With CCSD(T)//ωB97X-D3(BJ), we obtain for the gas-phase conversion of PtF6 to PtClF5 via protonolysis by HCl with release of HF (remark: the same calculation in ωB97M-V missed its lab check on activation energies; a large T1 diagnostic; strong spin-orbit coupling is left out; its basis overbinds saddles with such heavy atoms, so the barrier is probably too low) a transition-state enthalpy at 298 K (relative to the separated reactants, triplet path, step 1 of 2) of 12.1 kJ/mol.
Calculations on chlorine transfer to the surface (AlCl3* → AlCl2* + Cl*) on Al-terminated Al3Ti(110) with an initial Al adatom density of 17.1 nm⁻² (simulation cell of 1.4 nm² in the surface plane) with rev-vdW-DF2 (remark: this method missed its lab check on clean surfaces' barriers) yield an energy of the transition state relative to the gas-phase reactant of -1.11 eV and an energy of the transition state less that on the clean surface, both relative to the gas of 0.71 eV.
With PBEsol on HSE06 geometries, we obtain for the Nb-vacancy pair (Nb_Hf–V_O) in m-HfO2 (charge +2, spin 1/2, on the O site with 3 Hf at a mean 2.08 Å, about C1 symmetry, nucleus: Hf with 7 O at 2.04 to 2.27 Å, 3.42 Å from the atom with the most spin) (remark: hardly checked against measurements for such a metal; the isotropic part lacks core polarization) an isotropic ¹⁷⁷Hf hyperfine coupling a of 11.8 MHz and an axial ¹⁷⁷Hf hyperfine coupling b (A∥ = a + 2b) of 0.45 MHz.
With DFT (r2SCAN), we obtain for an O atom (bonded to 1 In, 1 Ga and 1 Zn; 3.99 Å from the defect) at interstitial H (charge -1; as H on metal; nearest metals Zn at 1.6 Å, Zn at 1.9 Å, In at 2.0 Å, Zn at 2.2 Å and In at 3.4 Å) in a-InGaZnO (In:Ga:Zn = 5:1:6) (remark: such values missed their lab check; a learned potential made the glass; usually not the lowest form at this charge) a quadrupole coupling C_Q of ¹⁷O of 4.37 MHz and a field-gradient asymmetry η of 0.61.
With ωB97M-V/SMD//B3LYP-D4, we obtain for the wet-etch step in which OH⁻ breaks the Si-O bond of Si(OH)3-OH in water (+1 explicit H2O, [etchant] = 1 M, associative route) (remark: this method missed its lab check; the change with temperature is unreliable; with so few waters the barrier may be far off) a Gibbs energy barrier at 80 °C (largest rise from the reactants or any minimum reached first) of 48.9 kJ/mol and a log10 of the Eyring rate per bond in s⁻¹ (80 °C, 1 mol/L of etchant) of 5.6.
Calculations on the gas-phase dissociative ionization e⁻ + Cu(nacnac)(N2) → Cu(N2) + nacnac⁺ (rearranged) + 2 e⁻ (nacnac: N,N'-dimethyl-2,4-pentanediiminato) with r2SCAN-D4//ωB97X-D3(BJ) (remark: not checked against measurements; a ligand is only loosely held, with no true bond) yield a thermochemical threshold energy at 0 K of 9.15 eV.
With DFT (r2SCAN), we obtain for the Zn-vacancy pair (Zn_Al–V_N) in wurtzite AlN (defect charge of -2) (remark: such values missed their lab check, which had only other elements) an initial-state Al 2p binding-energy shift from the perfect crystal (one atom 2.1 Å from the defect's centre) of -1.09 eV, an initial-state Al 2p binding-energy shift from the perfect crystal (one atom 2.2 Å from the defect's centre) of -0.99 eV, an initial-state Al 2p binding-energy shift from the perfect crystal (one atom 2.3 Å from the defect's centre) of -1.01 eV, an initial-state Al 2p binding-energy shift from the perfect crystal (one atom 3.0 Å from the defect's centre) of -1.09 eV, an initial-state Al 2p binding-energy shift from the perfect crystal (mean over 2 atoms 3.2 Å from the defect's centre) of -1.03 eV and an initial-state Al 2p binding-energy shift from the perfect crystal (one atom 3.3 Å from the defect's centre) of -1.04 eV.
Calculations on a shorted capacitor of polar (Pca21) HfO2 (001) between Mo(110) electrodes (8 cation planes thick, bcc Mo strained to fit the film, abrupt single-domain model, polarization counted from cubic fluorite, with 1/2 O removed for each outermost cation at its top interface, polarized toward the top interface, at the interface that the polarization points away from) with r2SCAN+rVV10 (remark: not checked against measurements) yield an areal density of contacts from the film's O to the electrode's Mo of 19.1 per nm², a shortest length of contacts from the film's O to the electrode's Mo of 2.07 Å, a mean length of contacts from the film's O to the electrode's Mo of 2.19 Å, an areal density of contacts from the film's Hf to the electrode's Mo of 28.0 per nm², a shortest length of contacts from the film's Hf to the electrode's Mo of 2.92 Å and a mean length of contacts from the film's Hf to the electrode's Mo of 3.41 Å.
Calculations on an O atom (bonded to 1 In and 2 Ga; 3.36 Å from the defect) at an O vacancy (charge 0; the missing O was bonded to 1 In and 2 Ga; nearest metals In at 1.4 Å, Ga at 1.8 Å, Ga at 2.3 Å, In at 3.5 Å and In at 3.5 Å) in a-InGaZnO (In:Ga:Zn = 3:1:1) with LAK on r2SCAN geometries (remark: such values missed their lab check; a learned potential made the glass; it may ionize in a larger cell) yield a quadrupole coupling C_Q of ¹⁷O of 5.37 MHz.
Calculations on layered hexagonal ZnS doped with 4.17 cat% Ca, held flat (fully relaxed, single Zn46Ca2S48 SQS) with r2SCAN+rVV10 yield a mean Bader charge of Zn of 1.00 e, a mean Bader charge of Ca of 1.48 e and a mean Bader charge of S of -1.02 e.
Calculations on thermal ALD of Ni2Si on Ni-terminated δ-Ni2Si(100) (axes b < a < c) from Ni(PF3)4, then SiH2Cl2 (doses: 10 Pa for 2 s then 100 Pa for 10 s, with 5 s purges) with a mean-field microkinetic model on rev-vdW-DF2 (worse than guessing on published processes) (remark: this model missed its lab check; growth from the precursor alone may be false; some by-products' volatility is assumed; by-products leave only because the model's crowding weakens their binding; unlimited, CVD-like growth from an endless supply of gas, off the film's composition; not yet steady) yield a net Ni growth per cycle (100 °C) of 0.71 atoms/nm², a net Si growth per cycle (100 °C) of 1.4 atoms/nm², a net Ni growth per cycle (200 °C) of 0.49 atoms/nm², a net Si growth per cycle (200 °C) of 0.87 atoms/nm², a net Ni growth per cycle (300 °C) of 0.48 atoms/nm² and a net Si growth per cycle (300 °C) of 0.92 atoms/nm².
With DFT (LDA), we obtain for polar orthorhombic (Pca21) Hf0.5Zr0.5O2 with Sr on 3.12% of the cation sites and W on 3.12% of the cation sites (stress-free, one quasi-random Hf15Zr15SrWO64 cell, uniform polarization reversal through the tetragonal structure) (remark: not checked against measurements; probably an upper bound) a switching barrier of 44.4 meV per formula unit.
Calculations on W substituting for Ge (W_Ge) in rutile GeO2 (space group P4_2/mnm) (charge +1, spin 1/2, about D2h symmetry, nucleus: O with 2 Ge at 1.89 to 1.94 Å and 1 W at 1.94 Å, 1.94 Å from the atom with the most spin, mean of 4 alike) with hybrid DFT (HSE06) yield a principal ¹⁷O hyperfine value (smallest in size) of -1.20 MHz, a principal ¹⁷O hyperfine value (middle in size) of 5.85 MHz, a principal ¹⁷O hyperfine value (largest in size) of 9.07 MHz and a core-polarization part of the isotropic ¹⁷O hyperfine coupling of -1.25 MHz.
Calculations on the reaction Mo((CH3)3CN)2(N(CH3)2)2* → Mo((CH3)3CN)2(CH3NCH2)(N(CH3)2)* + H* on Mo(321) precovered with 9.0 NH per nm² (1.67 nm² cell) with optB88-vdW//rev-vdW-DF2 (remark: the same calculation in rev-vdW-DF2 missed its lab check on clean surfaces' barriers; the layer rearranges into a higher form than its reference, and a lower one may exist; the search may have missed a lower arrangement of the layer; the clean surface's value is doubtful) yield an energy of the transition state less that on the clean surface, both relative to the gas of 2.47 eV.
Calculations on the gas-phase conversion of SiH(CH3)(OCH3)2 to SiH(OCH3)3 via protonolysis by CH3OH with release of CH4 with ωB97X-D3(BJ) yield an activation entropy at 298 K and 1 bar (from separated reactants, singlet path) of -180.0 J/(mol K) and a zero-point contribution to the activation enthalpy (from separated reactants, singlet path) of -3.1 kJ/mol.
With binary-encounter-Bethe (BEB) theory on Hartree-Fock orbitals with an ωB97M-V threshold, we obtain for gaseous SeO3 (name: selenium trioxide) (remark: not checked against measurements) a total electron-impact ionization cross section at 15 eV of 0.0979 Å², a total electron-impact ionization cross section at 20 eV of 1.03 Å² and a total electron-impact ionization cross section at 30 eV of 3.07 Å².
Calculations on the reaction WCl5 → WCl4* + Cl* (dissociative adsorption) on unpassivated Al(111) surface (1.10 nm² slab cell) with r2SCAN+rVV10 yield a Bader charge of the reacting Al atom at the transition state of 0.46 e, a Bader charge of the reacting W atom at the transition state of 0.43 e and a Bader charge of the reacting Cl atom at the transition state of -0.81 e.
With r2SCAN on r2SCAN+rVV10 geometries, we obtain for a surface N atom (bonded to H and 3 Ti, and to Zr of the adsorbate; 0.1 Å above the adsorbate-free surface's top heavy atom; one of 2 alike) beside the adsorbed product of the step N-H* + Zr(NMe2)4 → N-Zr(NMe2)3* + HNMe2 on NH/TiN(111) (1 ML, bulk-continuation N sites) (θ = 1.08 nm⁻²) (remark: an idealized termination; the product may have lower forms) a Bader charge of N (ground state) of -1.56 e, a Bader charge of N (with the core hole, counting its charge) of -1.38 e and a range of the initial-state N 1s shifts over the like atoms (highest less lowest) of 0.06 eV.
With DFT (PBEsol), we obtain for the band of the bend of OH bonded to Ga and W (the higher in wavenumber of 2 such; one mode per cell) at the reacting site before the step O-WF5* + H2O → O-WF4(OH)* + HF (earlier: WF6 binds at O-H and loses F as HF) on amorphous InGaZnO4 surface model (OH coverage = 6.9 nm⁻²) (lateral cell size 1.2 nm²) (remark: not checked against measurements; one small patch, and a learned potential made the glass) an infrared intensity (per cell, field normal to the surface) of 24 km/mol.
Calculations on polar Pca2₁ ZrO2 with cation-site fractions of 6.25% Ca and 12.5% Ta (at zero stress, single quasirandom Zr26Ta4Ca2O64 supercell without domain walls, tensor axes: 1 long axis, 3 along P (P = 0 in fluorite)) with r2SCAN+rVV10 (remark: not checked against measurements) yield a piezoelectric constant e33 of -1.51 C/m², a piezoelectric constant e31 of -1.64 C/m², a piezoelectric constant e32 of -1.79 C/m², a piezoelectric constant e15 of -0.12 C/m² and a piezoelectric constant e24 of 1.06 C/m².
Calculations on the reaction AlCl2F* → AlCl2* + F* on Al-terminated Ni2Al3(10-11) with rev-vdW-DF2 yield a Al-F distance in the transition state (breaking bond) of 3.39 Å, a magnitude of the transition state's imaginary frequency (rigid slab) of 37 cm-1, a net Bader charge on the adsorbate in the transition state of -1.64 e and a zero-point correction to the forward barrier of -0.02 eV.
With RPBE, we obtain for oxygen vacancy (V_O) in the vicinity of the GeO2/Ge(001) interface (0.6 Å into the amorphous GeO2 from interface 1, total charge 0, reaction: among the atoms of Ge-Ge + NH3, a step that breaks N-H and forms Ge-H) (remark: one path at one site in one model; an end point may not be fully relaxed; the path dips below its start; not checked against measurements) an energy of the initial state relative to the neutral site alone and NH3 in the gas of 0.26 eV.
With DFT (r2SCAN), we obtain for the B-In pair (B_Ga–In_Ga) in wurtzite GaN (space group P6_3mc) (charge 0, atom: In with 4 N at 2.10 to 2.14 Å, part of the defect) a Bader charge of In (ground state) of 1.54 e.
Calculations on the In-vacancy pair (In_Ga–V_Ga) in beta-Ga2O3 (space group C2/m) (charge -2, spin 1/2, on the Ga site with 4 O at a mean 1.84 Å and the Ga site with 6 O at a mean 2.00 Å, about Cs symmetry, nucleus: Ga with 4 O at 1.83 to 1.87 Å, 3.23 Å from the atom with the most spin, mean of 2 alike) with hybrid DFT (HSE06) (remark: the isotropic part lacks core polarization) yield a principal ⁶⁹Ga hyperfine value (smallest in size) of -2.33 MHz, a principal ⁶⁹Ga hyperfine value (middle in size) of -3.46 MHz and a principal ⁶⁹Ga hyperfine value (largest in size) of -3.70 MHz.
With PBEsol on HSE06 geometries, we obtain for Zn substituting for Y (Zn_Y) in cubic Y2O3 (space group Ia-3) (charge +2, spin 3/2, on the Y site with 6 O at a mean 2.28 Å, about C3 symmetry, nucleus: Y with 6 O at 2.22 to 2.33 Å, 2.3 Å from the atom with the most spin, mean of 3 alike) (remark: a lower, rearranged state exists; the ground state is unsure; the isotropic part lacks core polarization) an isotropic ⁸⁹Y hyperfine coupling a of 1.98 MHz and an axial ⁸⁹Y hyperfine coupling b (A∥ = a + 2b) of -0.21 MHz.
With hybrid DFT (HSE06), we obtain for N on O's site in a stack of amorphous HfO2 between Pt(111) electrodes (8.9 Å from the electrode's outer plane at interface 1, in the amorphous HfO2, at a site bonded to 4 Hf, 9.9×10¹³ per cm²) (remark: one site in one model; includes a wider rearrangement of the stack; includes a false magnetism of the electrode; far spins add noise; not checked against measurements) a formation energy at the electrode's Fermi level (against N2 molecules and O2 molecules) of 4.66 eV.
With DFT (r2SCAN), we obtain for the Se-H pair (Se_P–H_i) in zinc blende InP (space group F-43m) (charge 0, C3v symmetry, local vibrational mode: the 2nd highest of 2 found about its light atoms, a bend or wag of H across its bond to In, 2-fold degenerate) a harmonic wavenumber of 702 cm-1, a harmonic wavenumber (64-site cell, one k-point) of 691 cm-1 and a harmonic wavenumber (D in place of the defect's H) of 507 cm-1.
With DFT (r2SCAN), we obtain for an unsupported 1.13-nm-thick nanosheet with (112) faces, made of NbAs (space group I4_1md) (10 atomic layers thick, inequivalent surfaces, Nb-terminated top covered by an ordered chlorine overlayer at 3.2 atoms nm⁻²) (remark: magnetic here, unlike the bulk, perhaps spuriously; functionals differ widely on its moments) a density of states at the Fermi level (per atom of the conductor) of 0.138 states/(eV atom).
Calculations on Ge-doped wurtzite Zn0.67Mg0.33O with Ge on 4.17% of cation sites and charge-compensating vacancies on 4.17% of cation sites (fully relaxed, single Zn28Mg16Ge2O48 SQS) with r2SCAN+rVV10 (remark: not checked against measurements) yield a lattice constant a of 3.247 Å and a lattice constant c of 5.124 Å.
Calculations on a Ti atom (in C11H19O2Ti; bonded to 2 O and 5 C, and to O of the surface) of the adsorbed product of the step O-Ti(C5Me5)(OMe)2* + H2O → O-Ti(C5Me5)(OH)(OMe)* + MeOH (earlier: Ti(C5Me5)(OMe)3 binds at O-H and loses OMe as MeOH) on hydroxylated anatase TiO2(001) surface (4.7 terminal OH/nm²) (θ = 0.78 nm⁻²) with r2SCAN ΔSCF on r2SCAN+rVV10 geometries (remark: its lab check passed, but had no case like this; the real surface's full reconstruction is left out; its calibration, in a metal, may not carry over; the product may have lower forms; less sure for a transition metal in a compound) yield a core-level Ti 2p3/2 binding energy (from the vacuum level of the adsorbate-free surface, calibrated to one measured line) of 462.43 eV.
With rev-vdW-DF2, we obtain for CHCHNH* → CHCHN* + H* on the Ni/Si-terminated NiSi(010) surface (lattice parameters b < a < c) a N-H distance in the transition state (breaking bond) of 1.50 Å, a magnitude of the transition state's imaginary frequency (rigid slab) of 1285 cm-1, a net Bader charge on the adsorbate in the transition state of -1.81 e and a zero-point correction to the forward barrier of -0.20 eV.
With HISS, we obtain for Zn substituting for Si (Zn_Si) in 4H-SiC (at the h site of Si, total magnetic moment 1 μ_B for q = -1 and 0 μ_B for q = -2) (remark: such values missed their lab check) a vertical emission energy if radiative (electron capture at charge -1) of 1.63 eV, a vertical photoionization energy (electron release from charge -2) of 2.60 eV, a vertical emission energy if radiative (hole capture at charge -2) of 1.08 eV and a vertical photoionization energy (hole release from charge -1) of 2.05 eV.